Task: estimate the r2SCAN+rVV10 result for a surface Ir atom (bonded to 9 Ir, and to N of the adsorbate; 0.1 Å above the adsorbate-free surface's top heavy atom; one of 2 alike) beside the adsorbed product of the step SiMe3* → SiMe2* + Me* (earlier: SiMe3(NMe2) dissociates at its bond to NMe2) on adsorbate-free Ir(111) (surface concentration Γ = 0.98 nm⁻²) (remark: the product may have lower forms).
Answer: shortest bond length Ir-Ir 2.64 Å, longest bond length Ir-Ir 2.77 Å and bond length Ir-N (to the adsorbate) 2.15 Å